At the Hartree-Fock+SOC level, MgHgTe2 (magnesium mercury telluride) in P-4m2, no. 115 shows a calculated band gap of 6.22 eV.
According to r2SCAN meta-GGA, intermetallic SrPtPdGa2 in I-4m2, no. 119 has a density of states within about 0.2 eV of the Fermi level of 0.517 states/eV per atom, a Drude plasma energy (mean over directions) of 5.343 eV, a Drude plasma energy (in the basal plane) of 5.578 eV, a Drude plasma energy (along c) of 4.839 eV, a resistivity times mean free path, ρλ (mean over directions) of 11.87 10⁻¹⁶ Ω m² and a resistivity times mean free path, ρλ (in the basal plane) of 10.30 10⁻¹⁶ Ω m².
At the HSE06 hybrid DFT level, Rb2PbZnF6 (rubidium lead zinc fluoride) in Fm-3m, no. 225 shows a calculated smallest direct gap of 6.298 eV.
According to r²SCAN+D3(BJ)-ATM, Rb2AgRhH6 (rubidium silver rhodium hydride) in P-3m1, no. 164 ((0001)-plane biaxial strain: -4.5%, cell clamped out of plane) has a static permittivity of 7.4.
At the r2SCAN meta-GGA level, CaNi2P4 in I4/mmm shows a density of states within about 0.2 eV of the Fermi level of 0.263 states/eV per atom.
At the HSE06 hybrid DFT level, Pb3GeSSe3 in Cm, no. 8 (remark: without LO-TO splitting) shows a top optical phonon of 200 cm⁻¹.
At the r2SCAN meta-GGA level, C15b SnCu4Mg (biaxial ε_∥ = -1%, (001) plane) (remark: without LO-TO splitting) shows a top optical phonon of 320 cm⁻¹.
According to DFT (PBEsol), NbP2 (niobium phosphide) in C2/m, no. 12 has a volume of 15.6 Å³ per atom.